First-principles data

Compound & Space group & System & Functional & Remark & Result \\
\hline
SnSi$_4$Ge$_5$ & R3m, No. 160 & -2% (0001) biaxial strain & MACE-MPA-0 (machine-learned potential) & - & total energy per atom referenced to zero strain 8.160 meV per atom; half-trace of the in-plane stress tensor (compression negative) -2.909 GPa \\
CsCl-type MgPd & Pm$\bar{3}$m, No. 221 & +2% [001] uniaxial strain & r²SCAN & doubtful & total energy per atom referenced to zero strain -1.777 meV per atom \\
HfSnS$_4$ & Cmmm, No. 65 & +2% biaxial (001) strain at constant perpendicular cell length & PET-OMat-S (machine-learned potential) & - & total energy per atom referenced to zero strain 8.101 meV per atom; half-trace of the in-plane stress tensor (compression negative) 2.608 GPa \\
Si$_2$N$_2$O & Cmc2$_1$, No. 36 & +3% biaxial (001) strain at constant perpendicular cell length & LDA & - & total energy per atom referenced to zero strain 25.55 meV per atom; half-trace of the in-plane stress tensor (compression negative) 11.65 GPa \\
In$_4$P$_3$As & R3m, No. 160 & -1% (0001) biaxial strain & PBE+D3(BJ) & - & total energy per atom referenced to zero strain 2.167 meV per atom; half-trace of the in-plane stress tensor (compression negative) -1.329 GPa \\
Pb$_2$FeNbO$_6$ & P4/mmm, No. 123 & -1% (100) biaxial strain & SevenNet-0 (machine-learned potential) & - & total energy per atom referenced to zero strain 2.255 meV per atom; half-trace of the in-plane stress tensor (compression negative) -2.748 GPa \\
Co$_3$NiC$_2$ & Pm, No. 6 & -2.4% (001) biaxial strain & GGA-PBEsol & doubtful & total energy per atom referenced to zero strain 11.16 meV per atom \\
La4AgAuCu2Se8 & P2 & -3% uniaxial strain along [010] & PET-OMat-S (machine-learned potential) & - & total energy per atom referenced to zero strain 2.446 meV per atom; uniaxial stress (tension positive) -1.070 GPa \\
2H delafossite CuInO$_2$ & - & -2.4% (0001) biaxial strain & GGA-PBEsol & - & total energy per atom referenced to zero strain 10.62 meV per atom; half-trace of the in-plane stress tensor (compression negative) -4.891 GPa \\
Re$_3$Mn$_3$In$_2$C$_2$ & P$\bar{4}$m2, No. 115 & -3% (001) biaxial strain & MACE-MPA-0 (machine-learned potential) & not the ground state & total energy per atom referenced to zero strain 30.13 meV per atom; half-trace of the in-plane stress tensor (compression negative) -12.99 GPa \\
Hf$_5$SnN$_6$ & C2/m, No. 12 & +2.4% (010) biaxial strain & MACE-MPA-0 (machine-learned potential) & - & total energy per atom referenced to zero strain 9.715 meV per atom; half-trace of the in-plane stress tensor (compression negative) 5.393 GPa \\
NbRuO4 & Cmmm & +1% biaxial strain in the (010) plane, other dimensions held & PET-MAD-S 1.6 (machine-learned potential) & - & total energy per atom referenced to zero strain 4.322 meV per atom; half-trace of the in-plane stress tensor (compression negative) 6.014 GPa \\
Ag$_2$Ni$_3$Sn$_2$ & C2/m, No. 12 & -1.2% (001) biaxial strain & MACE-MPA-0 (machine-learned potential) & - & total energy per atom referenced to zero strain 1.149 meV per atom; half-trace of the in-plane stress tensor (compression negative) -0.823 GPa \\
BaSrZr2O6 & Pmm2 & -0.5% uniaxial strain along [010] & MACE-MPA-0 (machine-learned potential) & - & total energy per atom referenced to zero strain 0.293 meV per atom; uniaxial stress (tension positive) -1.248 GPa \\
In$_2$Ga$_3$As$_5$ & R3m, No. 160 & +3% biaxial (0001) strain at constant perpendicular cell length & GGA-PBEsol & - & total energy per atom referenced to zero strain 18.85 meV per atom; half-trace of the in-plane stress tensor (compression negative) 3.869 GPa \\
C & R$\bar{3}$m, No. 166 & +1.6% (0001) biaxial strain & rev-vdW-DF2 & - & total energy per atom referenced to zero strain 16.50 meV per atom; half-trace of the in-plane stress tensor (compression negative) 17.85 GPa \\